Calculated properties

At the DFT-r2SCAN level, the 11 non-hydroxyl O atoms (those within 4 Å of the defect) at interstitial H (charge +1; as a hydroxyl; nearest metals Zn at 2.2 Å, Ga at 2.4 Å, Zn at 2.6 Å, Zn at 2.7 Å and In at 2.7 Å) in a-InGaZnO4 (cooling rate 270 K/ps) (remark: not checked against measurements; a learned potential made the glass; without the cell's charged background, about 0.2 eV higher per unit of positive charge) shows an initial-state contribution to the mean oxygen 1s binding-energy shift from the same atoms in the absence of the defect of 0.09 eV.